DFT results

Task: estimate the DFT-r2SCAN result for PbSiGe2 [#1].
Answer: mean atomic volume 26.0 Å3/atom